With r2SCAN, we obtain for Co_Al at the Σ5 (310)[001] STGB of CsCl-type RhAl (solute swapped for an Al atom 1.3 Å from the plane of the boundary, one per 0.84 nm² of boundary area) (remark: not checked against measurements) an energy change on moving the solute from a substitutional site in bulk RhAl to the segregation site of -0.27 eV.